Computed values

reaction H2O* + O* → 2 OH* on Ru/Si-terminated CsCl-type RuSi(110) precovered with 14.4 Si per nm², supercell area of 0.97 nm²; optB88-vdW//rev-vdW-DF2 (remark: not checked against measurements; the surface itself rearranges; an adsorbed state may be short-lived); reaction energy (each species adsorbed separately) -0.17 eV
C_O-H complex near the a-Al₂O₃/a-InGa₃Zn₂O₈ interface, within non-crystalline InGa₃Zn₂O₈, 1.0 Å from interface no. 1; DFT-HSE06 (remark: one site in one model; the passivant doesn't stay bonded at the defect; its depth differs with its charge); net spin moment (charge state +7) 0.00 μB
orthorhombic Hf₀.₅Zr₀.₅O₂(100) film on an amorphous SiO₂ substrate, O atom (bonded to 1 Si at 1.61 Å, 1 Zr at 2.16 Å and 1 Hf at 2.60 Å; 3.0 Å from the defect's centre; 0.3 Å into the amorphous SiO2 from the interface) at an O vacancy with added Cl (charge -1; 0.6 Å into the orthorhombic Hf0.5Zr0.5O2 from the interface) in a stack; HSE06 ΔSCF (remark: atoms' shifts narrowly missed their lab check; one small model of the interface; the alloy is an ordered stand-in; includes this model's interface dipole); core-level O 1s binding-energy shift (relative to the mean line inside the orthorhombic Hf0.5Zr0.5O2 without the defect) 0.17 eV
ZrHfO₄ in Pc, Mn replacing Hf (MnHf), polar orthorhombic phase, Hf and Zr in alternate (001) planes, charge -1, spin 2, about C1 symmetry, nucleus: Mn with 6 O at 1.93 to 2.44 Å, part of the defect and with the most spin; DFT-HSE06 (remark: not checked against measurements; the sign means little, as η is near 1); quadrupole coupling eQVzz/h of ⁵⁵Mn -34.6 MHz; field-gradient asymmetry η 0.97
As on Ga's site near the interface of HfO2 on GaAs(110), 1.1 Å into the GaAs from interface 2, the lower (110) face of GaAs against HfO2, at a site bonded to 3 As + 1 O, Fermi level at the VBM of GaAs, against grey As and α-Ga; DFT-r2SCAN (remark: one site in one model; not checked against measurements); formation energy (charge +2) 2.53 eV; formation energy (charge +1) 2.41 eV; formation energy (charge 0) 2.07 eV
oxygen interstitial defect in a-In-Zn-O, In/Zn = 1/1, at a site where it rests at charge 0 as a peroxide ion, with O bonded to Zn at 1.99 Å, Zn at 2.16 Å, In at 2.21 Å, and O bonded to Zn at 2.12 Å, Zn at 2.19 Å, In at 2.30 Å, Fermi level at the conduction band minimum, against ½O2; DD-PBE0 (remark: a learned potential made the glass; not checked against measurements, and a related check on crystals missed; a single hole may be bound too weakly; one site in one model; includes a lasting rearrangement of the glass); formation energy (charge -1) 0.30 eV
(111) surface of TiN with a full oxygen overlayer where the next nitrogen layer would lie and hydrogen on every third oxygen atom, Hf atom (in C11H24HfN3, which has no bond to the surface; bonded to 3 N and 5 C) of reacted HfCp(NMe2)3 (turned into C11H24HfN3 (with H from the slab, with no bond to the surface)), adsorption density 0.62 nm⁻²; RPBE ΔSCF on r2SCAN+rVV10 geometries (remark: not checked against measurements; an idealized termination; other products may be lower; a charge-transfer final state, so the main line may lie higher; less sure for a transition metal in a compound); core-level Hf 4f7/2 binding-energy shift (relative to Hf bonded to 3 N and 5 C in gaseous HfCp(NMe2)3, after adding the adsorbate-free surface's work function) -0.42 eV
tetragonal Ta₄N₃ in I4/mmm, Rh replacing N (RhN), B1-derived structure with ordered vacancies, energetically preferred inequivalent site; DFT-r2SCAN (remark: not checked against measurements; the ideal crystal is unstable in this method); solution energy (against bulk Rh and N2) 6.74 eV
interstitial H near the interface of pseudomorphic Al0.5Ga0.5N on GaN(0001), 2.4 Å into the Al0.5Ga0.5N from interface 1, the Ga face, (0001), of GaN against Al0.5Ga0.5N, bonded to 1 N at charge +1, bonded to 1 Al + 2 Ga at charge -1; DFT-r2SCAN (remark: one site in one model; the same calculation in HSE06 missed its lab check); effective correlation energy U (charge 0) -1.50 eV
clean Mo(110) surface, N atom (bonded to 2 C and Si, and to Mo of the surface) of intact adsorbed SiH2(NMe2)2, adsorption density 0.89 nm⁻²; RPBE ΔSCF on r2SCAN+rVV10 geometries (remark: not checked against measurements); core-level N 1s binding-energy shift (relative to N bonded to 2 C and Si in gaseous SiH2(NMe2)2, after adding the adsorbate-free surface's work function) -0.59 eV
PtAl2 in Fm-3m, free-standing 0.46 nm diameter [110] nanowire, 4 atoms per repeat, as Al3Pt; RPBE on rescaled r2SCAN geometries (remark: not checked against measurements); excess energy over the bulk crystal (0 K, surplus atoms referred to Al metal) 1.223 eV/atom; excess energy per nominal surface area (0 K, surplus atoms referred to Al metal) 1.28 J/m²
amorphous In-Ga-Zn oxide (In:Ga:Zn = 1:2:1), In atom (neighbours O at 2.06, 2.09, 2.20 and 2.28 Å; H at 1.78 Å; nearest metal Ga at 3.04 Å; 1.78 Å from the defect) at an O vacancy with one H 3.9 Å away (charge -1; as H on metal; the missing O was bonded to 1 In and 2 Ga; the metals nearest to the vacant site are In at 1.4 Å, Ga at 1.7 Å, Zn at 2.2 Å, Ga at 2.8 Å and Zn at 3.6 Å); r2SCAN ΔSCF (remark: not checked against measurements; a learned potential made the glass; metals trap two of the electrons, and in HSE06 such forms are almost never as stable as charge +1; without the cell's charged background, about 0.2 eV higher per unit of positive charge); core-level In 3d binding-energy shift (relative to its element's mean in the defect-free film) 0.02 eV
a-In–Ga–Zn–O with cation ratio In:Ga:Zn = 4:1:1, O atom (bonded to 1 In and 2 Ga at 1.82 to 2.20 Å), pristine, quenched model 6; DFT-r2SCAN (remark: such values missed their lab check; a learned potential made the glass); quadrupole coupling C_Q of ¹⁷O 5.87 MHz; field-gradient asymmetry η 0.63
P at a Σ = 13 (431)[1̄11] symmetric tilt GB in face-centred cubic Cu, Γ = 1/0.98 atoms/nm²; DFT-r2SCAN (remark: only its sign was checked against measurements); Rice-Wang change in the work of separation per solute atom (negative if embrittling) (solute left where the cleavage finds it) -0.68 eV; change in the work of separation per area (solute left where the cleavage finds it) -0.11 J/m²
Ge(110), with one H on each top Ge atom, etch step (*Ge)(*GeH)2GeH + F(g) → (*Ge)(*GeH)2Ge• + HF(g) (F• taking H), 1.36 nm² cell; RPBE//r2SCAN+rVV10 (remark: r2SCAN+rVV10 missed its lab check on barriers; a lower path may exist; no saddle was found; semilocal DFT tends to lower or remove radicals' barriers); overall barrier (largest rise from any state to a later one, desorption included) 0.04 eV
Al(CH3)3 adsorbed on Al/Sc-terminated Al3Sc(111) precovered with 3.0 (Cp) per nm², 2.03 nm² cell; RPBE//rev-vdW-DF2 (remark: the same calculation in rev-vdW-DF2 missed its lab check on clean surfaces; the surface itself rearranges; may include a further rebuilding of the surface; the clean surface's cell may differ in width; it binds differently on the clean surface); change in adsorption energy from the clean surface (positive if weaker) 0.39 eV
gas-phase ion-pair formation e⁻ + BMe2Ph → BMe2⁺ + Ph⁻ + e⁻; B2GP-PLYP-D3(BJ)//ωB97X-D3(BJ) (remark: not checked against measurements); thermochemical threshold energy at 0 K 9.91 eV
amorphous Ga-Zn oxide (Ga:Zn = 1:1), Zn atom (bonded to 3 O at 1.86 to 2.09 Å), defect-free, quenched sample 6; DFT-r2SCAN (remark: such values missed their lab check; a learned potential made the glass); quadrupole coupling C_Q of ⁶⁷Zn 46.5 MHz; field-gradient asymmetry η 0.85
a-In–Ga–Zn–O with cation ratio In:Ga:Zn = 1:1:2, O atom (bonded to 1 In, 1 Ga and 1 Zn at 1.82 to 2.12 Å), pristine, quenched model 7; HSE06 on r2SCAN geometries (remark: such values missed their lab check; a learned potential made the glass); quadrupole coupling C_Q of ¹⁷O 5.61 MHz
gas-phase protolytic ligand exchange between HfCl₄ and HN(CH₃)₂ forming Hf(N(CH₃)₂)Cl₃ and HCl; ωB97M-V//ωB97X-D3(BJ); Eckart tunneling factor at the highest transition state (100 °C) 1; Eckart tunneling factor at the highest transition state (200 °C) 1; Eckart tunneling factor at the highest transition state (300 °C) 1; Eckart tunneling factor at the highest transition state (400 °C) 1
hexagonal Ti in P6₃/mmc, substitutional Ni on the Ti site at the maximum of the generalized stacking fault energy (GSFE) curve for 1/3[1̄21̄0] slip on the (101̄0) plane; DFT-r2SCAN (remark: not checked against measurements; this method probably overstates the magnetism); segregation energy (on the site nearest the fault plane, negative if bound) -0.055 eV; segregation energy (on the lowest site near the fault, negative if bound) -0.514 eV
the reaction Al(CH3)2Cl* → Al(CH3)Cl* + CH3* on Al-terminated Al3Ti(110) precovered with 3.6 CH3CH(CH3)O per nm², 1.4 nm² cell; harmonic transition-state theory on optB88-vdW//rev-vdW-DF2 (remark: the same calculation in rev-vdW-DF2 missed its lab check on clean surfaces' barriers; the layer rearranges into a higher form than its reference, and a lower one may exist; an adsorbed state may be short-lived; no saddle, and the path may rise further; may be too fast, as any rise to the separated fragments isn't counted); log10 of the forward rate constant in s⁻¹ (200 °C) 5.8; log10 of the forward rate constant in s⁻¹ (300 °C) 6.8; log10 of the forward rate constant in s⁻¹ (400 °C) 7.5
hexagonal MoC in P6̄m2, Ta solute, chemical potentials bounded by the elemental phases or spontaneous vacancy formation, competing compounds not considered; PBEsol on r2SCAN geometries (remark: not checked against measurements; this route is in doubt); equilibrium activation energy of diffusion as an interstitial, from its most stable site (Mo-rich) 12.76 eV; equilibrium activation energy of diffusion as an interstitial, from its most stable site (C-rich) 13.21 eV
OH-covered a-InGaZnO₄ with 6.9 OH sites per nm², reaction O-H* + O-TiCl3* → (O)2TiCl2* + HCl (later ligand exchange; following O-H* + TiCl4 → O-TiCl3* + HCl; the grafted Ti is bonded to one O and one OH of the surface), cell area 1.16 nm²; r2SCAN+rVV10 (remark: one patch of a glass that a learned potential made); H-Cl distance at the transition state (a bond that the reaction forms) 1.72 Å; O-H distance at the transition state (a bond that the reaction breaks) 1.08 Å; Ti-Cl distance at the transition state (a bond that the reaction breaks) 3.26 Å
second intermediate in the aqueous cleavage of the Si-O bond of Si(OH)3-OC2H5 (a cluster model of deposited SiO2) by HF, 3 further explicit waters, etchant at 1 mol/L, associative path; at this point: adduct; ωB97M-V/SMD//B3LYP-D4; Si-O Wiberg bond order (bond to the leaving group) 0.40; intrinsic atomic orbital charge on the central Si 1.92 e; intrinsic atomic orbital charge on the leaving O -0.58 e; Si-F Wiberg bond order (new bond) 0.52
SiO₂ on (11̄00)-oriented SiC (4H polytype), Si atom (bonded to 4 O at 1.60 to 1.64 Å; 4.8 Å from the defect's centre; 4.0 Å into the amorphous SiO2 from the other interface) at interstitial C (charge 0; 5.7 Å into the amorphous SiO2 from the interface) in a stack; PBEsol ΔSCF on HSE06 geometries (remark: atoms' shifts narrowly missed their lab check; one small model of the interface; the frozen core made Si's shifts 12% too large in test molecules; includes this model's interface dipole); core-level Si 2p binding-energy shift (relative to the mean line inside the 4H-SiC without the defect) 2.46 eV; initial-state part of the Si 2p shift (relative to the mean line inside the 4H-SiC without the defect) 0.96 eV; final-state (screening) part of the Si 2p shift (relative to the mean line inside the 4H-SiC without the defect) 1.50 eV
Si(100)-(2×1):H,OH with one of each on every dimer and all OH along the same edge of the row, Si atom (bonded to 2 F, and to O of the surface) of intact adsorbed SiF2, adsorption density 0.85 nm⁻²; r2SCAN ΔSCF on r2SCAN+rVV10 geometries (remark: its lab check passed, but had no case like this; the surface is metastable, as it has a lower form; at best metastable, as a reacted form is lower); core-level Si 2p3/2 binding energy (from the vacuum level of the adsorbate-free surface, calibrated to one measured line) 106.58 eV; core-level Si 2p3/2 binding-energy shift (relative to the substrate's own line) 3.01 eV; initial-state part of the Si 2p3/2 shift (relative to the substrate's own line) 0.78 eV; final-state (screening) part of the Si 2p3/2 shift (relative to the substrate's own line) 2.23 eV
single-layer MoS₂ sheet, etch step O3(g) → O (on 1 S) + O2 (near the surface, with no covalent bond to it) (O3 breaking its O-O bond), 1.40 nm² supercell; r2SCAN+rVV10; O-O distance at the transition state (a bond that the reaction breaks) 1.56 Å; lower bound on the transition state's imaginary frequency 454 cm-1
beta-Si₃N₄, vacancy-C pair (VN–CN), 3-fold Si-coordinated N site (mean distance 1.73 Å) and 3-fold Si-coordinated N site (mean distance 1.74 Å), total magnetic moment 1 μB for q = -1 and 0 μB for q = -2, metastable configuration for q = -2; DD-r2SCAN (remark: the pair isn't bound at some charges; such values missed their lab check); vertical emission energy if radiative (electron capture at charge -1) 1.21 eV; vertical photoionization energy (electron release from charge -2) 3.58 eV; vertical emission energy if radiative (hole capture at charge -2) 3.37 eV; vertical photoionization energy (hole release from charge -1) 5.74 eV
the gas-phase ligand exchange Rh(Me-amd)(CO)2 + GeH4 → RhH(CO)2 + GeH3N(C(CH3)(NCH3))(CH3), Me-amd: N,N'-dimethylacetamidinate; transition-state theory with Eckart tunneling on PW6B95-D3(BJ)//ωB97X-D3(BJ) (remark: not checked against measurements); log10 of the rate constant in cm³ molecule⁻¹ s⁻¹ (100 °C, high-pressure limit) -23.9; log10 of the rate constant in cm³ molecule⁻¹ s⁻¹ (200 °C, high-pressure limit) -20.9; log10 of the rate constant in cm³ molecule⁻¹ s⁻¹ (300 °C, high-pressure limit) -19.5; log10 of the rate constant in cm³ molecule⁻¹ s⁻¹ (400 °C, high-pressure limit) -18.6
(1̄11) facet of monoclinic HfO₂ hydroxylated to 2.3 terminal and 2.3 bridging OH sites per nm², band of the O-H stretch of hydrogen-bonded OH bonded to two Hf (3 modes per cell) at the reacting site before the step O-H* + TiCl4 → O-TiCl3* + HCl, 1.3 nm² surface cell; rev-vdW-DF2 (remark: such values missed their lab check in r2SCAN+rVV10); harmonic wavenumber (intensity-weighted mean) 2946 cm-1
transfer of one hydrogen atom from (CH₃)₃CNH₂* to the surface, leaving CH₃C(CH₂)(CH₃)NH₂*, on Ir(111) initially covered with 1.9 Cp rings/nm², supercell area of 1.61 nm²; rev-vdW-DF2 (remark: this method missed its lab check on clean surfaces' barriers; the layer has a lower arrangement that the search missed); activation barrier from the adsorbed reactant 0.87 eV